DFT results

| crystal | case | theory | remark | result |
|---|---|---|---|---|
| amorphous InGaO_x (In/Ga = 1/1) | O atom (neighbours In at 2.04 Å (which has 5 O), In at 2.07 Å (5 O), In at 2.10 Å (5 O); 2.58 Å from the defect) at an O vacancy (charge +2; the missing O was bonded to 3 In and 1 Ga; nearest metals In at 2.4 Å, In at 2.5 Å, Ga at 2.7 Å, In at 2.7 Å and Ga at 3.2 Å), spectral broadening 1 eV, measured ZnO peak used as the energy calibration standard | r2SCAN with a full core hole | such values missed their lab check; a learned potential made the glass; the structure isn't a minimum in HSE06 | E_onset (O K-edge, σ = 0.25 Mb) 531.29 eV; centroid energy of the O K-edge absorption spectrum between 528 and 548 eV 538.42 eV; location of the 1st of 4 maxima in the O K-edge absorption cross-section 533.0 eV; O K-edge XAS peak position (peak 2 of 4) 535.8 eV; hν at O K-edge XAS peak 3 of 4 539.2 eV; O K-edge XANES peak energy (peak 4 of 4) 546.8 eV |
| amorphous mixed oxide of indium, gallium and zinc in the atomic proportions 2:1:3 | O atom (of a hydroxyl; neighbours Zn at 2.01 Å (which has 4 O), Zn at 2.02 Å (4 O), Zn at 2.04 Å (4 O); H at 0.979 Å; 0.98 Å from the defect) at interstitial H (charge +1; as a hydroxyl; nearest metals Zn at 2.5 Å, Zn at 2.5 Å, In at 2.7 Å, Zn at 2.7 Å and In at 3.0 Å), spectral broadening 1 eV, measured ZnO peak used as the energy calibration standard | r2SCAN with half a core hole | such values missed their lab check; a learned potential made the glass | E_onset (O K-edge, σ = 0.25 Mb) 534.29 eV; centroid energy of the O K-edge absorption spectrum between 528 and 548 eV 540.14 eV; location of the 1st of 2 maxima in the O K-edge absorption cross-section 539.0 eV; O K-edge XAS peak position (peak 2 of 2) 541.8 eV |
| amorphous mixed oxide of indium, gallium and zinc in the atomic proportions 2:3:1 | O atom (neighbours Ga at 1.81 Å (which has 4 O), In at 2.11 Å (5 O), In at 2.18 Å (5 O)), quenched structure 7, no defects, broadening of 1 eV, energy axis shifted so the ZnO peak matches experiment | r2SCAN with a full core hole | such values missed their lab check; a learned potential made the glass | E_onset (O K-edge, σ = 0.25 Mb) 532.02 eV; centroid energy of the O K-edge absorption spectrum between 528 and 548 eV 538.55 eV; location of the 1st of 3 maxima in the O K-edge absorption cross-section 533.5 eV; O K-edge XAS peak position (peak 2 of 3) 537.4 eV; hν at O K-edge XAS peak 3 of 3 543.6 eV |
| amorphous In-Ga-Zn oxide (In:Ga:Zn = 1:3:6) | O atom (neighbours Zn at 1.97 Å (which has 4 O), Zn at 2.04 Å (4 O), In at 2.09 Å (5 O), In at 2.33 Å (6 O); 2.45 Å from the defect) at an O vacancy (charge 0; the missing O was bonded to 1 Ga and 3 Zn; nearest metals Ga at 1.4 Å, Zn at 1.7 Å, Zn at 1.8 Å, Zn at 2.5 Å and Zn at 3.5 Å), 1 eV broadening, energy scale calibrated to ZnO's measured peak | LAK with a full core hole on r2SCAN geometries | such values missed their lab check; a learned potential made the glass | E_onset (O K-edge, σ = 0.25 Mb) 531.49 eV; centroid energy of the O K-edge absorption spectrum between 528 and 548 eV 538.43 eV; location of the 1st of 3 maxima in the O K-edge absorption cross-section 533.2 eV; O K-edge XAS peak position (peak 2 of 3) 538.8 eV; hν at O K-edge XAS peak 3 of 3 541.4 eV |
| amorphous In-Zn oxide (In:Zn = 1:5) | O atom (neighbours Zn at 2.11 Å (which has 5 O), In at 2.15 Å (5 O), In at 2.19 Å (6 O), In at 2.25 Å (6 O)), defect-free, quenched sample 1, rearranged to a lower form, 1 eV broadening, energy scale calibrated to ZnO's measured peak | LAK with a full core hole on r2SCAN geometries | such values missed their lab check; a learned potential made the glass | E_onset (O K-edge, σ = 0.25 Mb) 531.43 eV; centroid energy of the O K-edge absorption spectrum between 528 and 548 eV 538.13 eV; location of the 1st of 3 maxima in the O K-edge absorption cross-section 533.4 eV; O K-edge XAS peak position (peak 2 of 3) 537.7 eV; hν at O K-edge XAS peak 3 of 3 541.3 eV |
| amorphous InZnO_x (In/Zn = 1/1) | O atom (neighbours In at 2.04 Å (which has 5 O), In at 2.12 Å (5 O), In at 2.27 Å (6 O); 3.03 Å from the defect) at an O vacancy (charge +2; the missing O was bonded to 4 In; nearest metals In at 2.6 Å, In at 2.7 Å, In at 2.7 Å, In at 2.8 Å and Zn at 3.4 Å), spectral broadening 1 eV, measured ZnO peak used as the energy calibration standard | r2SCAN with a full core hole | such values missed their lab check; a learned potential made the glass; includes a lasting rearrangement of the glass | E_onset (O K-edge, σ = 0.25 Mb) 531.06 eV; centroid energy of the O K-edge absorption spectrum between 528 and 548 eV 538.20 eV; location of the 1st of 3 maxima in the O K-edge absorption cross-section 532.5 eV; O K-edge XAS peak position (peak 2 of 3) 535.5 eV; hν at O K-edge XAS peak 3 of 3 537.7 eV |
| amorphous mixed oxide of indium, gallium and zinc in the atomic proportions 3:2:1 | O atom (of a hydroxyl; neighbours Ga at 1.87 Å (which has 4 O), In at 2.07 Å (6 O); H at 1.019 Å; 1.02 Å from the defect) at interstitial H (charge +1; as a hydroxyl; nearest metals Ga at 2.4 Å, In at 2.6 Å, In at 2.9 Å, In at 2.9 Å and In at 3.1 Å), spectral broadening 1 eV, measured ZnO peak used as the energy calibration standard | r2SCAN with half a core hole | such values missed their lab check; a learned potential made the glass; includes a lasting rearrangement of the glass | E_onset (O K-edge, σ = 0.25 Mb) 533.36 eV; centroid energy of the O K-edge absorption spectrum between 528 and 548 eV 540.40 eV; location of the 1st of 3 maxima in the O K-edge absorption cross-section 536.0 eV; O K-edge XAS peak position (peak 2 of 3) 538.5 eV; hν at O K-edge XAS peak 3 of 3 541.5 eV |
| amorphous InGaZnO4 of low density (5.53 g/cm³) | O atom (neighbours Zn at 1.91 Å (which has 3 O), Ga at 1.93 Å (4 O), Zn at 2.12 Å (4 O), In at 2.26 Å (5 O); 2.48 Å from the defect) at an O vacancy (charge +2; the missing O was bonded to 2 In and 1 Zn; nearest metals In at 2.2 Å, In at 2.4 Å, Zn at 2.6 Å, Zn at 3.7 Å and Zn at 3.7 Å), 1 eV broadening, energy scale calibrated to ZnO's measured peak | r2SCAN with half a core hole | such values missed their lab check; a learned potential made the glass | E_onset (O K-edge, σ = 0.25 Mb) 531.99 eV; centroid energy of the O K-edge absorption spectrum between 528 and 548 eV 538.54 eV; location of the 1st of 2 maxima in the O K-edge absorption cross-section 535.2 eV; O K-edge XAS peak position (peak 2 of 2) 539.2 eV |
| amorphous GaZnO_x (Ga/Zn = 5/1) | O atom (neighbours Ga at 1.82 Å (which has 4 O), Ga at 1.85 Å (4 O), Ga at 1.95 Å (5 O)), quenched structure 1, no defects, broadening of 1 eV, energy axis shifted so the ZnO peak matches experiment | LAK with a full core hole on r2SCAN geometries | such values missed their lab check; a learned potential made the glass | E_onset (O K-edge, σ = 0.25 Mb) 533.23 eV; centroid energy of the O K-edge absorption spectrum between 528 and 548 eV 539.06 eV; location of the 1st of 4 maxima in the O K-edge absorption cross-section 535.0 eV; O K-edge XAS peak position (peak 2 of 4) 538.6 eV; hν at O K-edge XAS peak 3 of 4 541.3 eV; O K-edge XANES peak energy (peak 4 of 4) 546.6 eV |
| amorphous InGaO_x (In/Ga = 2/1) | O atom (neighbours In at 2.19 Å (which has 6 O), In at 2.20 Å (5 O), In at 2.25 Å (6 O), In at 2.30 Å (6 O); 2.02 Å from the defect) at an O vacancy (charge +2; the missing O was bonded to 2 In and 2 Ga; nearest metals Ga at 2.3 Å, Ga at 2.3 Å, In at 2.4 Å, In at 2.4 Å and In at 3.6 Å), spectral broadening 1 eV, measured ZnO peak used as the energy calibration standard | LAK with a full core hole on r2SCAN geometries | such values missed their lab check; a learned potential made the glass | E_onset (O K-edge, σ = 0.25 Mb) 531.28 eV; centroid energy of the O K-edge absorption spectrum between 528 and 548 eV 537.91 eV; location of the 1st of 2 maxima in the O K-edge absorption cross-section 533.1 eV; O K-edge XAS peak position (peak 2 of 2) 537.8 eV |
| amorphous mixed oxide of indium, gallium and zinc in the atomic proportions 3:1:1 | O atom (of a hydroxyl; neighbours Zn at 1.96 Å (which has 4 O), Zn at 2.06 Å (4 O), In at 2.22 Å (6 O); H at 0.984 Å; 0.98 Å from the defect) at interstitial H (charge +1; as a hydroxyl; nearest metals Zn at 2.4 Å, Zn at 2.4 Å, In at 2.7 Å, In at 2.9 Å and Ga at 3.0 Å), spectral broadening 1 eV, measured ZnO peak used as the energy calibration standard | r2SCAN with a full core hole | such values missed their lab check; a learned potential made the glass | E_onset (O K-edge, σ = 0.25 Mb) 533.85 eV; centroid energy of the O K-edge absorption spectrum between 528 and 548 eV 539.64 eV; location of the 1st of 3 maxima in the O K-edge absorption cross-section 536.2 eV; O K-edge XAS peak position (peak 2 of 3) 538.3 eV; hν at O K-edge XAS peak 3 of 3 546.9 eV |
| amorphous mixed oxide of indium, gallium and zinc in the atomic proportions 1:3:2 | O atom (neighbours Zn at 1.98 Å (which has 5 O), In at 2.05 Å (5 O), In at 2.14 Å (6 O), In at 2.21 Å (6 O)), quenched structure 6, no defects, broadening of 1 eV, energy axis shifted so the ZnO peak matches experiment | r2SCAN with a full core hole | such values missed their lab check; a learned potential made the glass | E_onset (O K-edge, σ = 0.25 Mb) 532.11 eV; centroid energy of the O K-edge absorption spectrum between 528 and 548 eV 538.63 eV; location of the 1st of 3 maxima in the O K-edge absorption cross-section 534.0 eV; O K-edge XAS peak position (peak 2 of 3) 537.9 eV; hν at O K-edge XAS peak 3 of 3 539.8 eV |
| amorphous InGaO_x (In/Ga = 3/1) | O atom (neighbours Ga at 1.92 Å (which has 4 O), Ga at 2.00 Å (5 O), In at 2.32 Å (6 O), In at 2.34 Å (6 O); 2.5 Å from the defect) at an O vacancy (charge +2; the missing O was bonded to 3 In and 1 Ga; nearest metals In at 2.0 Å, In at 2.0 Å, Ga at 2.2 Å, In at 2.6 Å and Ga at 3.7 Å), spectral broadening 1 eV, measured ZnO peak used as the energy calibration standard | LAK with a full core hole on r2SCAN geometries | such values missed their lab check; a learned potential made the glass | E_onset (O K-edge, σ = 0.25 Mb) 532.06 eV; centroid energy of the O K-edge absorption spectrum between 528 and 548 eV 538.32 eV; location of the 1st of 2 maxima in the O K-edge absorption cross-section 533.8 eV; O K-edge XAS peak position (peak 2 of 2) 538.7 eV |
| amorphous InZnO_x (In/Zn = 1/3) | O atom (neighbours Zn at 1.96 Å (which has 4 O), Zn at 2.00 Å (4 O), Zn at 2.01 Å (4 O), In at 2.37 Å (6 O)), quenched structure 6, no defects, broadening of 1 eV, energy axis shifted so the ZnO peak matches experiment | r2SCAN with half a core hole | such values missed their lab check; a learned potential made the glass | E_onset (O K-edge, σ = 0.25 Mb) 531.48 eV; centroid energy of the O K-edge absorption spectrum between 528 and 548 eV 538.67 eV; location of the 1st of 3 maxima in the O K-edge absorption cross-section 534.6 eV; O K-edge XAS peak position (peak 2 of 3) 536.7 eV; hν at O K-edge XAS peak 3 of 3 545.9 eV |
| amorphous GaZnO_x (Ga/Zn = 2/1) | O atom (neighbours Ga at 1.83 Å (which has 4 O), Ga at 1.91 Å (4 O), Zn at 1.93 Å (4 O)), quenched structure 2, no defects, broadening of 1 eV, energy axis shifted so the ZnO peak matches experiment | r2SCAN with half a core hole | such values missed their lab check; a learned potential made the glass | E_onset (O K-edge, σ = 0.25 Mb) 532.71 eV; centroid energy of the O K-edge absorption spectrum between 528 and 548 eV 539.00 eV; location of the 1st of 2 maxima in the O K-edge absorption cross-section 535.7 eV; O K-edge XAS peak position (peak 2 of 2) 540.5 eV |
| amorphous InZnO_x (In/Zn = 5/1) | O atom (neighbours Zn at 1.99 Å (which has 4 O), In at 2.17 Å (6 O), In at 2.22 Å (5 O), In at 2.23 Å (6 O)), quenched structure 3, no defects, broadening of 1 eV, energy axis shifted so the ZnO peak matches experiment | r2SCAN with half a core hole | such values missed their lab check; a learned potential made the glass | E_onset (O K-edge, σ = 0.25 Mb) 531.46 eV; centroid energy of the O K-edge absorption spectrum between 528 and 548 eV 538.38 eV; location of the 1st of 2 maxima in the O K-edge absorption cross-section 534.1 eV; O K-edge XAS peak position (peak 2 of 2) 538.5 eV |
| amorphous In-Ga-Zn oxide (In:Ga:Zn = 1:2:1) | O atom (neighbours Ga at 1.85 Å (which has 4 O), Ga at 1.87 Å (4 O), Zn at 1.94 Å (3 O); 2.62 Å from the defect) at an O vacancy (charge 0; the missing O was bonded to 2 In, 1 Ga and 1 Zn; nearest metals Zn at 1.7 Å, In at 2.1 Å, In at 2.1 Å, Ga at 2.5 Å and In at 3.3 Å), 1 eV broadening, energy scale calibrated to ZnO's measured peak | r2SCAN with a full core hole | such values missed their lab check; a learned potential made the glass | E_onset (O K-edge, σ = 0.25 Mb) 532.43 eV; centroid energy of the O K-edge absorption spectrum between 528 and 548 eV 538.78 eV; location of the 1st of 4 maxima in the O K-edge absorption cross-section 534.7 eV; O K-edge XAS peak position (peak 2 of 4) 537.3 eV; hν at O K-edge XAS peak 3 of 4 543.6 eV; O K-edge XANES peak energy (peak 4 of 4) 546.3 eV |
| amorphous In-Zn oxide (In:Zn = 1:2) | O atom (neighbours Zn at 1.97 Å (which has 4 O), In at 2.06 Å (4 O), Zn at 2.13 Å (4 O), In at 2.28 Å (6 O)), defect-free, quenched sample 5, 1 eV broadening, energy scale calibrated to ZnO's measured peak | r2SCAN with half a core hole | such values missed their lab check; a learned potential made the glass | E_onset (O K-edge, σ = 0.25 Mb) 531.04 eV; centroid energy of the O K-edge absorption spectrum between 528 and 548 eV 538.17 eV; location of the 1st of 3 maxima in the O K-edge absorption cross-section 533.7 eV; O K-edge XAS peak position (peak 2 of 3) 536.6 eV; hν at O K-edge XAS peak 3 of 3 540.7 eV |
| amorphous InZnO_x (In/Zn = 2/1) | O atom (neighbours In at 2.11 Å (which has 5 O), In at 2.14 Å (5 O), In at 2.16 Å (6 O), Zn at 2.39 Å (5 O)), quenched structure 7, no defects, broadening of 1 eV, energy axis shifted so the ZnO peak matches experiment | r2SCAN with half a core hole | such values missed their lab check; a learned potential made the glass | E_onset (O K-edge, σ = 0.25 Mb) 531.17 eV; centroid energy of the O K-edge absorption spectrum between 528 and 548 eV 538.49 eV; location of the 1st of 3 maxima in the O K-edge absorption cross-section 533.2 eV; O K-edge XAS peak position (peak 2 of 3) 537.2 eV; hν at O K-edge XAS peak 3 of 3 540.3 eV |